Computed values

Fe3Co4Ge2 in P-3m1 by r2SCAN -> elastic shear modulus 93 GPa, E-modulus 239 GPa
PtGe2 in Pnnm by LDA -> magnetic moment 0.00 Bohr magnetons per atom
RhZn$_{4}$ in I4/m by r2SCAN -> electrical resistivity due to phonon scattering at 300 K in the direction of highest conductivity (r²SCAN plus any spin-orbit coupling correction) 16.07 μΩ-cm
Ba$_{2}$BiIrO$_{6}$ in R$\bar{3}$ by r2SCAN -> ΔE$_{f}$ -1.90 eV per atom
Co2Pt3 in I4/mmm by r2SCAN -> calculated band gap 0.00 eV
Pd$_{2}$Se in Pnma by r2SCAN -> magnetic moment 0.00 Bohr magnetons per atom
Zr$_{3}$TiO$_{8}$ in I$\bar{4}$2m by an optimally tuned hybrid (PBE-based, with a spin-orbit correction) -> calculated direct–fundamental bandgap difference (optimally tuned hybrid functional) 0.09 eV
ScC in Pnma by r2SCAN -> ρ 3.81 g/cm^3, formation energy with respect to competing phases 8 meV atom⁻¹, cohesive energy (E$_{coh}$) 6.40 eV per atom, N(E$_{F}$) 0.27 per eV per atom [measured: ScC (Fm-3m): density 3.59 g/cm³]
Ti$_{4}$GeN$_{3}$ in P6$_{3}$/mmc by r2SCAN -> product of bulk resistivity and electron mean free path 12.0 10⁻¹⁶ Ω m², (ρλ)_min (best transport axis) 11.2 10⁻¹⁶ Ω m², resistivity scaling figure of merit ρ$_{0}$ × λ (worst axis) 14.0 10⁻¹⁶ Ω m², current spin polarisation (positive for majority spin) 0.00 %
ε-NbN in P63/mmc by r2SCAN -> elastic shear modulus 76 GPa [measured: NbN (phase not stated): shear modulus 156 GPa (isotropic average)]
Ba$_{3}$ZnO$_{4}$ in Cmc2$_{1}$ by G0W0 with spin-orbit coupling -> calculated band gap 4.56 eV
ThZnAsN in R$\bar{3}$m by r2SCAN -> ρ 8.37 g/cm^3, formation energy with respect to competing phases -155 meV atom⁻¹, cohesive energy (E$_{coh}$) 5.07 eV per atom
HfZr5Si4 in P4/m, (210) surface by r2SCAN -> WF 3.75 eV
Ta$_{2}$MoS$_{6}$ in Cm by phonons alone in PBEsol, at 300 K, with spin-orbit coupling -> phonon-limited electrical resistivity at 300 K including spin-orbit coupling 108.61 μΩ-cm, electron mean free path λ at 300 K (with SOC) 2.2 nm
Sn$_{4}$Se$_{4}$Br in P$\bar{3}$m1 by r2SCAN+rVV10 -> bandwidth of hyperbolic dispersion 0.00 eV, metric chroma (C*) 6, L* value 68, colour coordinate a* 3, color coordinate b* -5, lowest principal plasma energy 2.11 eV
(001)-oriented K$_{4}$ThO$_{4}$ surface in C2/m by r2SCAN -> VBM depth below vacuum 1.61 eV
Nb$_{2}$Co$_{3}$Ge in P6$_{3}$/mmc by r2SCAN, from the Fermi surface -> directionally averaged Drude plasma energy 3.07 eV
ilmenite-type CuVO3 in R-3 by r2SCAN+U -> ρ 5.35 g/cm^3, formation energy with respect to competing phases 13 meV atom⁻¹
AgZn2BO4 in I-42m by r2SCAN's bands fitted to HSE06's (with spin-orbit coupling) -> HSE06 band gap of the underlying bands, including spin–orbit coupling 2.09 eV
SmTi$_{4}$N$_{6}$ in Cmcm by r2SCAN -> cell volume per atom 10.7 Å³/atom
Fe$_{5}$Sn in P$\bar{3}$m1 by r2SCAN+rVV10 -> cell volume per atom 13.0 Å³/atom
NaS$_{2}$ (disodium tetrasulfide) in I$\bar{4}$2d by HSE06 -> calculated band gap 3.09 eV
Gd$_{2}$Mo$_{2}$O$_{7}$ in I4$_{1}$/a by r2SCAN+U, with HSE06's ε∞ -> ε$_{s}$ 29.6
RbAg2Te2 in I4/mmm by r2SCAN+rVV10 -> bulk elastic modulus 29 GPa